DFT results

| Crystal | Case | Theory | Remark | Segregation energy from a substitutional site in bulk NiAl (negative if bound) (most stable site) [eV] |
|---|---|---|---|---|
| W substituting for Ni at the Σ3 (112)[1-10] symmetric tilt grain boundary in CsCl-type NiAl | one solute atom per 0.80 nm² | DFT-r2SCAN | not checked against measurements | -0.59 |